When the surface reaction H$_2$* + F* → HF* + H* at the Si-terminated HfSi(210) facet (axis convention b < c < a) is calculated with rev-vdW-DF2, the H-H distance in the transition state (breaking bond) is 1.35 Å, the H-F distance in the transition state (forming bond) is 1.04 Å, the magnitude of the transition state's imaginary frequency (rigid slab) is 536 cm-1, the net Bader charge on the adsorbate in the transition state is -0.67 e and the zero-point correction to the forward barrier is -0.06 eV.